MACE-MPA-0 (machine-learned potential) predicts that HfMoN$_{2}$ in P3m1 (under biaxial strain of -0.8% in the (0001) plane) has a volume of 11.1 Å^3/atom.

DFT-r2SCAN predicts that a freestanding sheet of Ga$_{4}$SeS$_{3}$ (remark: doubtful) has a hole eff. mass (directional harmonic avg.) of 2.714 m₀.

DFT-PBEsol predicts that Pd4Au3Ag2Sn3 in P-3m1 has a lattice parameter a of 4.590 Å, a unit-cell parameter c of 11.28 Å, a density ρ of 12.82 g/cm^3 and an average distance from each atom to its closest neighbor of 2.753 Å.

PET-OMat-S (machine-learned potential) predicts that CoGe in R$\bar{3}$m (under biaxial strain of +1% in the (11$\bar{2}$0) plane) has a ΔE vs. the undeformed cell of 1.616 meV per atom and a half-trace of the in-plane stress tensor (compression negative) of 2.036 GPa.